First-principles data

Ca3C3S in Cm / r2SCAN meta-GGA / mean Bader basin volume V_Bader of Ca 13.9 Å3 / mean Bader basin volume V_Bader of C 18.0 Å3 / mean Bader basin volume V_Bader of S 34.4 Å3
SnHf3C in Cmcm / r2SCAN meta-GGA / mean Bader basin volume V_Bader of Hf 15.8 Å3 / mean Bader basin volume V_Bader of Sn 29.1 Å3 / mean Bader basin volume V_Bader of C 14.5 Å3
Pu3PbK3S8 in R-3m / r2SCAN+rVV10 / mean Bader basin volume V_Bader of K 21.7 Å3 / mean Bader basin volume V_Bader of Pb 24.4 Å3 / mean Bader basin volume V_Bader of Pu 19.6 Å3 / mean Bader basin volume V_Bader of S 33.3 Å3
ZnRhSm in Pnma / r2SCAN meta-GGA / mean Bader basin volume V_Bader of Sm 18.4 Å3 / mean Bader basin volume V_Bader of Rh 23.5 Å3 / mean Bader basin volume V_Bader of Zn 16.0 Å3
Ta2CTeS in P3m1 / r2SCAN+rVV10 / mean Bader basin volume V_Bader of Ta 12.1 Å3 / mean Bader basin volume V_Bader of C 12.0 Å3 / mean Bader basin volume V_Bader of Te 28.6 Å3 / mean Bader basin volume V_Bader of S 23.3 Å3
CuK5Sb2 in R-3m / r2SCAN+rVV10 / mean Bader basin volume V_Bader of K 24.9 Å3 / mean Bader basin volume V_Bader of Cu 28.9 Å3 / mean Bader basin volume V_Bader of Sb 63.0 Å3
GaCdRbF6 in Imma / r2SCAN meta-GGA / mean Bader basin volume V_Bader of Rb 27.6 Å3 / mean Bader basin volume V_Bader of Cd 14.6 Å3 / mean Bader basin volume V_Bader of Ga 6.3 Å3 / mean Bader basin volume V_Bader of F 15.0 Å3
WGaAcO6 in P312 / r2SCAN meta-GGA / mean Bader basin volume V_Bader of Ga 6.9 Å3 / mean Bader basin volume V_Bader of Ac 22.5 Å3 / mean Bader basin volume V_Bader of W 8.6 Å3 / mean Bader basin volume V_Bader of O 14.4 Å3
CdAmCsPo3 in Cmcm / r2SCAN+rVV10 / mean Bader basin volume V_Bader of Cs 39.8 Å3 / mean Bader basin volume V_Bader of Am 24.1 Å3 / mean Bader basin volume V_Bader of Cd 24.3 Å3 / mean Bader basin volume V_Bader of Po 50.5 Å3
C14H20ClN in P2_1 / r2SCAN+rVV10 / mean Bader basin volume V_Bader of C 9.5 Å3 / mean Bader basin volume V_Bader of H 6.2 Å3 / mean Bader basin volume V_Bader of N 8.5 Å3 / mean Bader basin volume V_Bader of Cl 33.7 Å3
BiCoIrO6 in P42nm / r2SCAN+U / mean Bader basin volume V_Bader of Bi 13.6 Å3 / mean Bader basin volume V_Bader of Co 8.8 Å3 / mean Bader basin volume V_Bader of Ir 11.2 Å3 / mean Bader basin volume V_Bader of O 12.0 Å3
PdCuTe3 in P2_1/m / r2SCAN+rVV10 / mean Bader basin volume V_Bader of Cu 17.6 Å3 / mean Bader basin volume V_Bader of Pd 18.6 Å3 / mean Bader basin volume V_Bader of Te 29.9 Å3